Computed values

Mg₂₄HgZn₇O₃₂ (space group P4/mmm) | HSEsol | theoretical band gap E_g 2.65 eV
Pd₄Pt₄Bi (space group I4/mmm) | DFT (r2SCAN) | density 16.33 g/cm3 | formation energy ΔE_cp relative to the most competing phases 17 meV per atom | cohesive energy E_c 4.70 eV/atom | DOS at E_F 0.95 per eV per atom